First-principles data

rhombohedral Pt3Ag5 (space group R-3m, #166) / LAK (remark: doubtful) / density of electronic states g(E) within roughly 0.2 eV on either side of the Fermi level: 0.336 states/eV per atom
cubic Nb2MoPt (space group Fm-3m, #225) / TM / density of electronic states g(E) within roughly 0.2 eV on either side of the Fermi level: 1.243 states/eV per atom / average v_F: 3.234 10⁵ m/s
hexagonal ScHfO2 (space group P63/mmc, #194), using the ScHfN2 cell parameters / LDA / density of electronic states g(E) within roughly 0.2 eV on either side of the Fermi level: 0.419 states/eV per atom
tetragonal copper(I) aluminate (CuAlO2) (space group I-42d, #122) / LDA / density of electronic states g(E) within roughly 0.2 eV on either side of the Fermi level: 0.509 states/eV per atom
monoclinic VMoNbS6 (space group Cm, #8), ε_biax = +2% in the (001) plane, all other strains zero / r2SCAN+D3(BJ) / density of electronic states g(E) within roughly 0.2 eV on either side of the Fermi level: 0.417 states/eV per atom / strain energy E_s: 11.61 meV/atom / half-trace of the in-plane stress tensor (compression negative): 4.855 GPa
Sr2SnPbSi (space group Pm), +2.4% biaxial strain in the (010) plane / HSE12s / density of electronic states g(E) within roughly 0.2 eV on either side of the Fermi level: 0.389 states/eV per atom / strain energy E_s: 10.40 meV/atom / half-trace of the in-plane stress tensor (compression negative): 2.013 GPa
4H-Cu (space group P63/mmc) / r2SCAN / density of electronic states g(E) within roughly 0.2 eV on either side of the Fermi level: 0.296 states/eV per atom / free-carrier plasma energy averaged over all directions: 8.911 eV / unscreened plasma energy in the basal plane: 8.912 eV / free-carrier plasma energy in the c direction: 8.908 eV / direction-averaged ρλ: 6.747 10⁻¹⁶ Ω m² / ρ_0λ within the basal plane: 6.614 10⁻¹⁶ Ω m²; vs expt.: Cu (Fm-3m): plasma energy 8.4 eV (300 K, infrared Drude fit), plasma energy 9.3 eV (bulk, Drude parameter), plasma energy 9.3 eV (optical constants)
cubic ScTiFe4 (space group F-43m, #216) / LDA (VWN) (remark: doubtful) / density of electronic states g(E) within roughly 0.2 eV on either side of the Fermi level: 0.873 states/eV per atom / degree of spin polarisation around E_F: 16.56 % / largest single-site spin moment (m_max): 1.798 μB